Task: estimate the HSE06 + spin-orbit coupling result for the In₀.₁₂₅Ga₀.₈₇₅As–GaAs₀.₇₅Sb₀.₂₅ heterointerface, pseudomorphic on GaAs(001).
Answer: electron barrier from the first layer into the second 0.172 eV, hole barrier from the first layer into the second -0.320 eV, calculated first layer's gap 1.09 eV and calculated second layer's gap 0.941 eV

Task: estimate the r²SCAN+rVV10 result for W (110) bonded to Al-ended Nb₂AlC (0001) (211 MAX type).
Answer: work of separation 4.50 J/m², work of adhesion (at most twice the metal's surface energy) 4.50 J/m², contact angle 81.4 degrees and spacing 2.17 Å

Task: estimate the r²SCAN+rVV10 with HSE06 band edges result for Cu₃Sn (001) deposited on CsICl₂ (011̄2) (remark: this method failed a lab check: a barrier's change between two metals on one substrate).
Answer: electron barrier 1.78 eV and hole barrier 1.43 eV

Task: estimate the r²SCAN+rVV10 result for Fm-3m HfO2(110) on F-43m CdSe(110).
Answer: work of separation 0.759 J/m², shortest distance across 2.25 Å and interface dipole -1.65 eV